First-principles data

* SnSiGe₂ [R3m, rhombohedral], (112̄0) face, hydrogen-terminated film, 6.3 Å thick: GGA-PBE ionization potential 4.7 eV
* RbSbF₆ [R3̄, rhombohedral], (112̄0) face, thickness t = 3.9 Å: LDA ionization potential 9.8 eV